Computed values

Formula  Case  Method  Remark  Result
CNH(a) → NH(a) + C(a) on Rh(111) precovered with 4.0 × 10¹⁴ C atoms/cm²  surface cell area 1.01 nm²  RPBE//rev-vdW-DF2  the barrier may be too high, as the path starts above the reactants' lowest state; the layer rearranges into a higher form than its reference, and a lower one may exist  ETS − EIS, with the adsorbed reactant as initial state 2.15 eV; transition-state energy relative to that on the clean surface, both referenced to the gas phase 0.70 eV
elementary step MoO2I2* + * → MoO2I* + I* on Mo(110)  -  r²SCAN+rVV10//rev-vdW-DF2  the same calculation in rev-vdW-DF2 missed its lab check; it probably has a faster way to split  ETS − EIS, with the adsorbed reactant as initial state 0.39 eV; apparent activation energy relative to the gas-phase reactant -6.62 eV